## alpha-cristobalite silica in P4₁2₁2
LDA results
calculated bandgap energy: 5.9 eV
experiment: SiO2 (amorphous, fused silica): band gap = 9.0 eV (298 K)

## Zr₄CN₃ in C2/m
PBE results
remark: doubtful: it includes the strain energy of another functional's geometry
ΔEf: -1.5 eV atom⁻¹

## TiPBr in P3m1, neutral Br-on-P antisite, 27-atom cell
PBE+D3(BJ) results
remark: doubtful: the moment doesn't fit the electron count, so bands are partly filled on this k-mesh
net μ_spin per cell: 1.778 Bohr magnetons
maximum local spin moment: 0.284 Bohr magnetons

## MgO (magnesium oxide) in Fm3̄m, (001) facet, 4.3 Å film
SCAN results
γ_surf: 1.1 J/m2
experiment: surface energy = 1.2 J/m² ((001) face, extrapolated to 0 K, cleavage or contact angle)

## (001)-oriented Sr₂AuC surface in Cmcm, 7.5 Å film
PBEsol results
⟨dNN⟩: 2.672 Å
separation of the film's two opposite outermost atomic planes: 5.186 Å
minimum interatomic distance: 2.461 Å

## Sr₂ZrNbO₆ in P4/m
PBE results
average DOS within approximately ±0.4 eV of the Fermi level: 0.229 states/eV per atom

## SiGe in Pmma
PBEsol results
unit-cell parameter a: 3.925 Å
unit cell dimension b: 3.934 Å
unit cell dimension c: 5.555 Å

## CuPt-ordered InGaSb2 in R3m, (11-20) surface, 4.5 Å film
HSE06 results
ionisation energy: 5.2 eV

## (0001)-oriented D019 WIr₃ surface, 6.6 Å film
rev-vdW-DF2 results
average DOS within approximately ±0.2 eV of the Fermi level: 0.645 states/eV per atom

## TiTaAl6 in P4/mmm, V substituting for Ti, under +1% of biaxial strain in the (001) plane, 1 in 4
PBE results
ΔE_sub: 0.6 eV

## BiSbSe₂Te, atomically thin sheet
HSE06+D3(BJ) results
calculated max. energy gap near EF: 1.243 eV
calculated highest occupied to lowest unoccupied eigenvalue gap: 1.243 eV

## GaAl3Sb2As2 in Pm
LDA results
atomic volume: 25 Å³ per atom

## GeSi3C3Sn in P3m1, Ga substituting for Si (next to 1 C), 1 in 12
PBE+D3 results
average DOS within approximately ±0.4 eV of the Fermi level: 0.126 states/eV per atom

## GaAl₄P₃As₂ in Cm
PBE results
unit-cell parameter a: 6.854 Å
unit cell dimension b: 19.78 Å
unit cell dimension c: 3.958 Å

## BaCu₃Ga₄ in P4/mmm, Co replacing Cu (CoCu) (8-fold site), 16.7% Co
RPBE results
average DOS within approximately ±0.4 eV of the Fermi level: 0.521 states/eV per atom

## (0001)-oriented Ni3Ti-type HfPd₃ surface, 20.9 Å film
r²SCAN results
remark: doubtful: it includes the strain energy of another functional's geometry
γ_surf: 1.7 J/m2

## Ga₅AsSb₄ in Cm
r²SCAN results
harmonic mean of the directional hole effective masses: 0.058 m0

## BiGaCS in R3m
PBE+D3(BJ) results
ΔEf: 0.2 eV atom⁻¹

## Cd2MgO6Zn3 in P3m1, trigonal, boron dopant on a zinc site (site 2 of 3), 1 in every 9 substituted
MACE-MPA-0 (machine-learned potential) results
ΔE_sub: -0.8 eV

## MoWSSe₃ in P3m1, neutral W vacancy defect (VW), 24-atom cell
PBE+D3(BJ) results
average outward breathing displacement of the defect's nearest neighbours: -0.057 Å
greatest distance moved by any host atom: 0.063 Å

## ScInAlN₃ in P3m1, neutral Sc vacancy defect (VSc), 24-atom cell
PBEsol results
remark: doubtful
net μ_spin per cell: 0.366 Bohr magnetons
maximum local spin moment: 0.022 Bohr magnetons

## TiSnSe₂S₂, atomically thin sheet
PET-MAD-S 1.6 (machine-learned potential) results
mixing enthalpy ΔH_mix with respect to TiSnS₄ and TiSnSe₄ in the same 2D structure: -2.155 meV atom⁻¹

## (100)-oriented ThRh₂Si₂ surface in I4/mmm, 6.1 Å film
r²SCAN results
E_vac − EF: 4.1 eV

## HfO2 in P42/nmc
PBE0@PBE results
calculated minimum direct energy gap: 7.370 eV
experiment: HfO2 (phase not stated): smallest direct gap = 5.9 eV